DFT results

formula, case, theory, remark, result
adsorbed CH3 on bare Ir(111), associative (non-dissociative) adsorption at 0.98 nm⁻², RPBE, the same calculation in r2SCAN+rVV10 missed its lab check, adsorption energy (negative if bound) -1.64 eV
AlH2I on Cu(111), -, r²SCAN+rVV10//rev-vdW-DF2, the same calculation in rev-vdW-DF2 missed its lab check, "adsorption energy E_ads (negative = bound) -2.47 eV; formation energy with Al(s), HI(g) and H2(g) as reference states -2.46 eV"
GaCl3 on TiN(111) with surface NH groups at full coverage in the next nitrogen lattice positions, associative (non-dissociative) adsorption at 1.08 nm⁻², r²SCAN+rVV10, "not checked against measurements; an idealized termination; counts from the monomer, though the vapour can be largely dimers", adsorption energy (negative if bound) -1.80 eV
SiH4 on the α-cristobalite SiO2(101) facet with 4.9 Cl atoms per nm², associative (non-dissociative) adsorption at 0.61 nm⁻², HSE06-D3//r²SCAN+rVV10, not checked against measurements, adsorption energy (negative if bound) -0.28 eV